DFT results

Calculations on the (11-20) face of Co1 Cu1 Nb2 Sn2 [P3m1] (film 6.5 angstroms in thickness) with DFT (r2SCAN) yield a work function of 4.49 eV.
With DFT (PBEsol), we obtain for the (11-20) face of delta-WN (film 5.7 angstroms in thickness) a work function of 4.49 eV. In the lab, WN (phase not stated) shows a work function of 5 eV.